DFT results

Formula & System & Method & Remark & Result \\
\hline
4H-SiC(0001), with one H on each top Si atom & etch step (*C)3Si• + COF2(g) → (*C)3SiF + COF(g) (the dangling bond taking F from COF2), 0.98 nm² cell & r2SCAN+rVV10 & on the hexagonally stacked one of this polytype's two terraces; charges from the smooth valence density & Bader charge of the reacting Si atom at the transition state 2.46 e; Bader charge of the reacting C atom at the transition state 2.06 e; Bader charge of the reacting F atom at the transition state -0.65 e \\
α-quartz SiO$_2$(10$\bar{1}$0) with 7.6 vicinal silanols per 100 Å² & etch step (*O)3SiF + H2O(g) → (*O)2SiF(OH) + *OH (H2O breaking the Si-O back bond), 1.31 nm² supercell & r2SCAN+rVV10 & charges from the smooth valence density & Bader charge of the reacting Si atom at the transition state 3.26 e; Bader charge of the reacting H atom at the transition state 0.65 e \\